compound	symmetry	case	method	remark	result
CaNi2Si2	I4/mmm, No. 139	-	r2SCAN	not checked against measurements	total Fermi surface area, summed over both spins 32.3 Å⁻²; mean Fermi velocity vF 5.85 ×10⁵ m/s; Fermi-level DOS per atom 0.542 states/(eV atom)
clean ruthenium (0001) versus OH-terminated amorphous SiO2 (4.1 OH/nm²)	-	initial uptake of RuO4 after the inhibitor hexafluoroacetylacetone (enol) (100 Pa; a full layer wherever it stays), at 10 Pa precursor	transition-state theory on rev-vdW-DF2//r2SCAN+rVV10 (no better than guessing on published processes)	this method missed its lab check on sticking probabilities; first steps on ideal surfaces, not a film's selectivity; one patch of a glass that a learned potential made; the limits are for a further step that takes 1 s or no time; the slab has a lower form; this approach missed its lab check on selectivity; uptake on Ru(0001) is rough	lower bound on log10 of the ratio of uptake rates, Ru(0001) to SiO2, at 150 °C 2.7; lower bound on log10 of the ratio of uptake rates, Ru(0001) to SiO2, at 250 °C 2.4; lower bound on log10 of the ratio of uptake rates, Ru(0001) to SiO2, at 350 °C 2.1; upper bound for the uptake rate on Ru(0001) relative to that on SiO2, as log10, at 150 °C 15.2; upper bound for the uptake rate on Ru(0001) relative to that on SiO2, as log10, at 250 °C 14.8; upper bound for the uptake rate on Ru(0001) relative to that on SiO2, as log10, at 350 °C 14.4
zincite (ZnO)	-	substitutional Be on the Zn site, charge q = 0, n_def = 1×10²⁰ cm⁻³	r2SCAN + T-matrix and Boltzmann transport	this method missed its lab check	average defect scattering rate of 1.5 THz phonons from the force-constant difference alone 1.5 ns⁻¹; average defect scattering rate of 2 THz phonons from the force-constant difference alone 3.7 ns⁻¹; average defect scattering rate of 3 THz phonons from the force-constant difference alone 26 ns⁻¹; average defect scattering rate of 4 THz phonons from the force-constant difference alone 40 ns⁻¹
H-capped silicon (100)-(2×1) surface, one H on each atom of the dimers	-	reaction Si-H* + Si(nPr)(OMe)3 → Si-OMe* + SiH(nPr)(OMe)2 (Si(nPr)(OMe)3 = trimethoxy(propyl)silane), 1.18 nm² supercell	r2SCAN+rVV10	-	Si–O bond length of the newly formed bond in the product 1.65 angstrom
c-Ge (Fd-3m) containing 1.4×10²¹ Sb atoms per cm³ on lattice sites (3.12 at.%)	-	periodically repeated neutral dopants, lattice constants fixed at the undoped r2SCAN values, no SOC, L-point conduction band edge	r2SCAN	not checked against measurements	rigid-band Fermi level above the CBM of the pristine host at the same electron density 0.530 eV; rigid-band DOS at EF of the host at the same n-type carrier concentration 7.2e+21 per eV per cm³
gaseous [CuI]2	-	name: copper monoiodide dimer	binary-encounter-Bethe (BEB) theory on Hartree-Fock orbitals with an ωB97M-V threshold	not checked against measurements; Hartree-Fock's electronic state may differ from DFT's	total ionisation cross section σ_ion for 70 eV electrons 15.3 Å²; total ionisation cross section σ_ion for 100 eV electrons 14.9 Å²; total ionisation cross section σ_ion for 200 eV electrons 12.3 Å²; total ionisation cross section σ_ion for 500 eV electrons 7.89 Å²; total ionisation cross section σ_ion for 1000 eV electrons 5.04 Å²
Pca21-phase HfO2 doped with 6.25% Y and 3.12% Ti (cation-site basis) and containing 1.56% compensating O vacancies (O-site basis)	-	cell and ions relaxed to zero stress, single Hf29Y2TiO63 SQS cell	r2SCAN+rVV10	-	CN_eff(Y) 6.8; average bond length of Y 2.266 angstrom; CN_eff(Hf) 6.7; average bond length of Hf 2.129 angstrom; CN_eff(Ti) 5.7; average bond length of Ti 1.987 angstrom
Sr_i in amorphous Si3N4	-	cell average, taking the minimum-energy configuration from each cell	r2SCAN+rVV10 on r2SCAN geometries	not checked against measurements; a learned potential made the glass; the guest binds to a flaw of the glass in some cells; a charge between them is left out, as it didn't stay on the guest	trap level Et − Ev (2+/0) 1.42 eV
clean Ru(0001) surface	-	reaction Ru(chd)(CO)3 → Ru(chd)(CO)2* + CO* (Ru(chd)(CO)3 = tricarbonyl(1,3-cyclohexadiene)ruthenium) at a full inhibitor layer of butylphosphonic acid (bound by BuPO3H2 → PC4H10O3* + ½ H2; 5.7 per nm²), 10 Pa gas pressure, 1.57 nm² cell	transition-state theory on rev-vdW-DF2//r2SCAN+rVV10	not checked against measurements; a surface atom is drawn up, over an unknown barrier; from a constrained structure, not a true saddle; other bonds change too; the final products' energy is unknown; the reference layer relaxed to a lower form; the top may be a constrained point on the way into the layer; with estimated vibrations	common logarithm of the net per-site reaction rate in s⁻¹ at 150 °C, competition from other reactions ignored -72.4; common logarithm of the net per-site reaction rate in s⁻¹ at 250 °C, competition from other reactions ignored -59.3; common logarithm of the net per-site reaction rate in s⁻¹ at 350 °C, competition from other reactions ignored -50.4
gas-phase dissociative electron attachment e⁻ + Ru(EtCp)Me(CO)2 → Ru(EtCp)(CO)2⁻ + CH3	-	-	ωB97M-V//ωB97X-D3(BJ)	not checked against measurements	0 K thermochemical threshold energy 0.65 eV
amorphous-phase InGaZnO4	-	O atom (bonded to 1 Ga and 3 Zn; 2.74 Å from the defect) at an O vacancy (charge +2; the missing O was bonded to 1 In, 1 Ga and 1 Zn; nearest metals In at 2.1 Å, Zn at 2.2 Å, Ga at 2.4 Å, Zn at 2.9 Å and Zn at 3.0 Å)	r2SCAN	not checked against measurements; a learned potential made the glass; without the cell's charged background, about 0.2 eV higher per unit of positive charge; with the core hole its sign may differ	initial-state O 1s core-level shift (CLS) from the mean O binding energy in the defect-free film 0.41 eV; defect-induced initial-state shift in the O 1s binding energy of the same atom 0.24 eV
H loss from adsorbed Mo(NH)Br2 to give MoNBr2* and H* on β-Mo2N(001) with Mo/N termination	-	-	rev-vdW-DF2	a lower path, on which other bonds change too, may exist	length of the breaking N-H bond in the transition state 1.47 angstrom; ν‡ (magnitude of the imaginary frequency, fixed slab) 1204 cm⁻¹; net Bader charge on the adsorbate in the activated complex -1.25 e; ZPE correction to the forward barrier -0.18 eV
decomposition of adsorbed CHC to adsorbed CH and adsorbed atomic carbon on the Co(0001) surface	-	-	harmonic transition-state theory on rev-vdW-DF2	this method missed its lab check on barriers	base-10 logarithm of the forward reaction rate constant in s⁻¹ at 200 °C -1.0; base-10 logarithm of the forward reaction rate constant in s⁻¹ at 300 °C 1.4; base-10 logarithm of the forward reaction rate constant in s⁻¹ at 400 °C 3.1; log10 of the reverse rate constant in s⁻¹ at 300 °C, per site at unit coverages 5.5
cleavage of the Si–O bond in Si(CH3)(OH)2-OSiH3, a molecular model of low-k organosilicate glass, by aqueous HF	-	3 additional explicit water molecules, 1 M etchant, associative mechanism	ωB97M-V/SMD//B3LYP-D4	this method missed its lab check	ΔEel(separated reactants → reactant complex) -37.2 kJ/mol; electronic energy of TS1 (Si–F bond formation and H transfer) relative to the separated reactants 6.4 kJ/mol; ΔE_elec of the first intermediate (adduct) vs. separated reactants -7.4 kJ/mol; electronic energy of the hydrogen-transfer transition state (TS2) referenced to the infinitely separated reactants -4.5 kJ/mol; electronic energy of the second intermediate (adduct) relative to the isolated reactants -18.2 kJ/mol; electronic energy of the third transition state (Si–O bond breaking) with respect to the separated reactants -15.7 kJ/mol
4H-SiC	-	substitutional Cu on the Si site, 4H polytype, charge -1, spin 1, on the hexagonal site of Si, about C3v symmetry, nucleus: Cu with 4 C at 2.00 to 2.03 Å, part of the defect and with the most spin	DD-PBE0 on HSE06 geometries	not checked against measurements; not fully relaxed	e²Qq/h for ⁶³Cu 72.7 MHz
extra Cu atom in borophosphosilicate glass at a 3:2:14 ratio of B to P to Si	-	-1 charge state, Fermi level at the middle of the gap, averaged over supercells using the most stable site in each	PBEsol on r2SCAN geometries	not checked against measurements; the glass is a bond-switching model	solution energy relative to bulk Cu 3.04 eV; solution energy relative to an isolated Cu atom -1.03 eV
gas-phase reaction AsH2(tBu) → AsH3 + Me2C=CH2	-	-	r2SCAN-D4//PBE0-D3(BJ)	not checked against measurements	reaction enthalpy change, ΔH_rxn (298 K) 80.1 kJ/mol
Ru on W's site in amorphous W50Si20N30	-	mean over sites	RPBE on r2SCAN geometries	not checked against measurements; a learned potential made the glass; sites were chosen for an easy hop of the host's atom	solute–vacancy binding energy for an adjacent W vacancy (positive = attraction) 0.16 eV; vacancy-mediated migration barrier into an adjacent W vacancy 1.20 eV; difference in vacancy-mediated diffusion activation energy from W self-diffusion, taken as barrier difference less vacancy binding energy -0.34 eV
SiCl2 on Ni/Si-terminated NiSi(111) with 13.0 preadsorbed Si atoms per nm²	-	surface cell area 1.16 nm²	rev-vdW-DF2	-	shortest bond from adsorbate Si to surface Si 2.40 angstrom; length of the Cl–Si bond in the adsorbed state 2.09 angstrom
bare α-Al2O3(0001)	-	surface Al atom (bonded to 3 O, and to Cl of the adsorbate; 0.5 Å above the adsorbate-free surface's top heavy atom) beside reacted GeCl4 (split into Cl3Ge (on Al and O) and Cl (on Al)), coverage 0.73 per nm²	HSE06 ΔSCF on r2SCAN+rVV10 geometries	its lab check passed, but had no case like this; other products may be lower	Al 2p3/2 CLS relative to the substrate component -0.80 eV
gas-phase dissociative ionization e⁻ + acac → CH3C(O)CHCO + CH3⁺ + 2 e⁻	-	parent molecule: the neutral radical of the acetylacetonato ligand	ωB97M-V//ωB97X-D3(BJ)	not checked against measurements	0 K thermochemical threshold energy 10.96 eV
β-Si3N4(0001) with 6.0 NH2 and 6.0 NH per nm²	-	recoil ejection of Si(NH2) from the surface, kick along the outward normal to the group Si(NH2) as a whole, which has 3 Si-N bonds to the surface and whose Si lies 2.27 Å below the highest atom, 1.50 nm² cell at 0 K, one trajectory after a recoil of 22.62 eV	r2SCAN molecular dynamics	-	outward z-displacement of Si(NH2) at time 56.99 fs 3.51 angstrom; outward z-displacement of Si(NH2) at time 70.96 fs 4.03 angstrom; outward z-displacement of Si(NH2) at time 85.3 fs 4.53 angstrom; outward z-displacement of Si(NH2) at time 98.78 fs 5.00 angstrom
gaseous ReO2Cl3	-	name: trichlorodioxorhenium	B2GP-PLYP-D3(BJ)//ωB97X-D3(BJ)	not checked against measurements	adiabatic IP 10.33 eV; vertical electron affinity 3.15 eV; EA_ad 3.67 eV; anion vertical detachment energy 3.86 eV
gaseous tricarbonyl(1,3-cyclohexadiene)ruthenium (Ru(chd)(CO)3)	-	C atom (bonded to H, 2 C and Ru; C-C 1.43 to 1.51 Å, C-Ru 2.22 Å; one of 2 alike), isolated, in vacuum	PBEsol ΔSCF on r2SCAN+rVV10 geometries	its lab check passed, but lacked some of these elements	binding energy Eb of the carbon 1s level with respect to the vacuum level on a scale anchored to one measured peak 290.30 eV; C 1s binding energy shift relative to C bonded to 4 H in gas-phase CH4 -0.54 eV